Computed values

cubic Co7Ag [Fm-3m, No. 225] / EAM (force field) / shear modulus (Hill average): 53.43 GPa / Young's modulus (Hill average): 144.2 GPa / elastic constant C11: 194.7 GPa / elastic constant C12: 141.6 GPa / elastic constant C44: 85.02 GPa / Poisson's ratio (Hill average): 0.349
tetragonal Sn4SeTe3 [P4/mmm, No. 123] / rSCAN / energy of formation: -0.28 eV per atom